Cd4 S1 Se1 Te2 (space group R-3m, no. 166), at 1.5 GPa | GGA-PBEsol | lowest optical phonon at the zone centre (negative if imaginary) 43.34 cm⁻¹